Calculated properties

When a defect pair of a C interstitial defect and a N interstitial defect (C_i–N_i) in c-Si (charge 0, spin 1/2, about Cs symmetry, nucleus: Si with 4 Si at 2.33 to 2.36 Å, 5.14 Å from the atom with the most spin, mean of 2 alike) is calculated with HSE06 (remark: the isotropic part lacks core polarization), the ²⁹Si principal hyperfine coupling constant (smallest in magnitude) is -12.5 MHz, the ²⁹Si principal hyperfine coupling constant (intermediate in magnitude) is -12.9 MHz and the largest-magnitude principal value of the ²⁹Si hyperfine tensor is -18.2 MHz.
When a Mo interstitial defect (Mo_i) in 4H-SiC (minimum-energy configuration at every charge state) is calculated with HSE06 (remark: the spin is unsure; not checked against measurements), the ε(+/2+) − E_v is 0.84 eV, the pressure derivative of the (+2/+1) level position above the valence-band maximum is 0 meV/GPa and the d(E_C − E_T)/dp, +2/+1 level is 2 meV/GPa.
We ran r2SCAN-D4//ωB97X-D3(BJ) on the gas-phase dissociative electron attachment e⁻ + SnH3(SiH3) → SnH2(SiH3)⁻ + H (remark: not checked against measurements) and found that its thermochemical reaction threshold ΔE(0 K) is 0.90 eV.
When interstitial H in WO3 [P21/c] is calculated with DD-RSH-CAM (remark: a lower state may be missing; a less sure level; this method missed its lab check), the ε(0/+) − E_v is 3.40 eV and the donor ionization energy (0/+) is 0.47 eV.
When (1-ethyl-1,4-cyclohexadiene)(ethylbenzene)ruthenium adsorbed on a full inhibitor layer of butanal (bound by butanal → C4H7O* + ½ H2; 5.6 per nm²), less one molecule per cell, on clean TiN(100) (1.78 nm² slab cell, gas phase at 10 Pa) is calculated with transition-state theory on optB88-vdW//r2SCAN+rVV10 (remark: not checked against measurements; with estimated vibrations), the log10 of the equilibrium fractional coverage by the intact molecule at 250 °C, ignoring reactions is -7.2.
We ran transition-state theory on rev-vdW-DF2//r2SCAN+rVV10 on the reaction HfCl4 → HfCl3* + Cl* at a full inhibitor layer of 3-hexyne (bound by hexyne → C6H9* + ½ H2; 2.7 per nm²) on bare Cu(111) surface (1.48 nm² slab cell, gas phase at 10 Pa) (remark: not checked against measurements; the inhibitors move aside, over an unknown barrier; with estimated vibrations) and found that its Arrhenius E_a of the reaction from the adsorbed state at 250 °C is 0.46 eV, its log k (base 10, k in s⁻¹) for the surface reaction from the adsorbed state at 250 °C is 8.7, its log10 of the reverse rate constant in s⁻¹ at 250 °C is 11.2 and its base-10 logarithm of the per-site forward rate in s⁻¹ at 250 °C, assuming no reverse reaction is 1.6.
When the gas-phase dissociative ionization e⁻ + Zr(NH2)2(NMe2)2 → Zr(NH2)(NMe2)2⁺ + NH2 + 2 e⁻ is calculated with ωB97M-V//ωB97X-D3(BJ) (remark: not checked against measurements), the thermochemical reaction threshold ΔE(0 K) is 9.62 eV.
When the reaction MoCl5 → MoCl4* + Cl* at a full inhibitor layer of tris(dimethylamino)(methyl)silane (bound by SiMe(NMe2)3 → SiC5H15N2* + C2H6N*; 1.3 per nm²), less one molecule per cell, on bare W(110) surface (1.48 nm² slab cell, gas phase at 10 Pa) is calculated with transition-state theory on rev-vdW-DF2//r2SCAN+rVV10 (remark: not checked against measurements; other bonds change too; with estimated vibrations), the log10 of the reverse rate constant in s⁻¹ at 400 °C is 7.4.